According to r²SCAN, the (10-10) surface of NaY3SiS7 (space group P63) (ending in half a plane of Na over S) has a directionally averaged tensile surface stress of 0.4 N/m.
At the r²SCAN level, the (10-10) alpha-Ti surface (space group No. 194) (terminated by Ti over Ti) shows a directionally averaged tensile surface stress of 1.6 N/m.